compound; symmetry; system; method; result
trigonal zinc silicon nitride (ZnSiN₂); #156; (112̄0) facet, thickness t = 6.1 Å; DFT (PBE); electron affinity 4.11 eV
NaLiNb2O6; R3; neutral Li interstitial, 40-atom cell; PW91; "calculated width of the largest electronic gap close to EF 3.616 eV; calculated occupied-unoccupied gap 0.099 eV"